Simulation summary

When an O atom (bonded to 2 In and 2 Zn; 2.86 Å from the defect) at an O vacancy (charge 0; the missing O was bonded to 2 In and 1 Zn; nearest metals Zn at 1.7 Å, In at 1.7 Å, In at 2.1 Å, In at 3.2 Å and In at 3.4 Å) in amorphous In-Zn oxide (In:Zn = 1:1) is calculated with DFT-r2SCAN (remark: not checked against measurements; a learned potential made the glass; with the core hole its sign may differ), the initial-state O 1s binding-energy shift (relative to its element's mean in the defect-free film) is 0.03 eV and the initial-state O 1s binding-energy shift (relative to the same atom without the defect) is 0.09 eV.

When the gas-phase dissociation AlMeI2 → AlMeI + I is calculated with ωB97M-V//ωB97X-D3(BJ) (remark: not checked against measurements), the bond dissociation energy at 0 K is 3.53 eV.